HSE06 predicts that an As vacancy near the interface of Al2O3 on Ga-terminated GaAs(001) (1.7 Å into the GaAs from interface 1, the upper cation-terminated (001) face of GaAs against Al2O3, at a site bonded to 4 Ga) (remark: one site in one model; a metastable level; the defect moves or rebonds away from this site; this method missed its lab check) has a transition level above valence band of GaAs (-2/-3) of 0.60 eV, a transition level below conduction band of GaAs (-2/-3) of 0.65 eV, a transition level above valence band of amorphous Al2O3 (-2/-3) of 3.36 eV and a transition level below conduction band of amorphous Al2O3 (-2/-3) of 2.08 eV.

LC-ωPBE-D3(BJ)/SMD//B3LYP-D4 with no outer waters gives the aqueous conversion of [Ce(NCS)(H2O)7]²⁺ (dodecahedral, doublet, ligand bound by 1 N) to [Ce(NCS)(H2O)8]²⁺ (capped square antiprismatic, doublet, ligand bound by 1 N) (balanced by liquid water; ligand, in any protonation state: thiocyanate) (remark: not checked against measurements) a standard Gibbs energy change at 25 °C of 6.4 kJ/mol.

optB88-vdW//rev-vdW-DF2 gives atomic Cl adsorbed on Si-terminated tetragonal WSi2(112) precovered with 4.8 CH3 per nm² (cell cross-section 1.24 nm^2) (remark: the same calculation in rev-vdW-DF2 missed its lab check on clean surfaces) an adsorption energy (negative if bound) of -2.89 eV and a change in adsorption energy from the clean surface (positive if weaker) of 0.91 eV.

r²SCAN gives vacancy-assisted Rh migration in Ru2Al3 [I4/mmm] (at a Ru lattice site with a paired Ru vacancy, rich limits bounded by the pure elements or by spontaneously forming vacancies, no competing compounds included) (remark: this method missed its lab check; an upper bound; diffusion in real samples may be far faster) an activation energy of diffusion with equilibrium vacancies (Ru-rich) of 5.80 eV and an activation energy of diffusion with equilibrium vacancies (Al-rich) of 3.89 eV.

HSE06 gives Nb_Al in rhombohedral AlF3 a zero phonon line (hole capture at charge 0) of 5.95 eV, a relaxation energy (hole capture at charge 0) of 1.42 eV, a mean phonon energy (hole capture at charge 0) of 83 meV, a lower bound on the Huang Rhys factor (hole capture at charge 0) of 17.1, a classical barrier to nonradiative capture (hole capture at charge 0) of 3.59 eV and an emission peak if radiative (hole capture at charge 0) of 4.53 eV.

ωB97M-V without VV10//ωB97X-D3(BJ) predicts that gaseous CrCp(NH2) (name: amido(cyclopentadienyl)chromium) has a dipole moment of 0.05 D.

RPBE//rev-vdW-DF2 predicts that the reaction CH3OH* → CH2OH* + H* on Rh(211) precovered with 1.7 acac per nm² (1.78 nm² cell, acac: acetylacetonate) (remark: the barrier may be too high, as the path starts above the reactants' lowest state; the clean surface's cell may differ in width) has an energy of the transition state less that on the clean surface, both relative to the gas of -0.11 eV.

ωB97M-V//r²SCAN+rVV10 predicts that the ligand transfer F* + Al(C2H5)3 → C2H5* + AlF(C2H5)2, which hands C2H5 to a top Al atom (originally bonded to 4 F and 2 O) on amorphous AlOF (1.39 nm² cell) (remark: not checked against measurements; one site of one small amorphous model; the starting site has a lower form) has an adsorption energy before reaction (negative if bound) of -1.43 eV, a reaction energy (from the separated reactants to the separated products) of 0.14 eV, a reaction energy (from the separated reactants to the adsorbed products, before desorption) of -1.44 eV and a desorption energy of the gaseous product of 1.58 eV.

r²SCAN gives B on Se's site in MgZn3Se4 [P-43m] (an ordered alloy) (remark: a lower state may be missing; the spin is unsure) a unpaired electrons (charge +4) of 1.

B2GP-PLYP-D3(BJ)//ωB97X-D3(BJ) gives the gas-phase dissociation MnCp(C2Me2)(CO) → MnCp(C2Me2) + CO (C2Me2: 2-butyne) (remark: not checked against measurements; a ground state's spin is unsure; spin-contaminated) a bond dissociation energy at 0 K of 0.57 eV.

rev-vdW-DF2 gives Co(tmeda)Cl2 adsorbed on Si-terminated CoSi2(111) (tmeda: tetramethylethylenediamine) (remark: some starts fell apart, so it may be short-lived) a shortest bond from adsorbate N to surface Si of 2.21 Å.

rev-vdW-DF2 gives F adatom on Al/Rh-terminated RhAl(110) with 6.9 Al(CH3) per nm² preadsorbed (cell cross-section 1.01 nm^2) (remark: this method missed its lab check on clean surfaces; the surface itself rearranges; the layer rearranges into a higher form than its reference, and a lower one may exist) an adsorption energy (negative if bound) of -4.58 eV and a change in adsorption energy from the clean surface (positive if weaker) of 0.14 eV.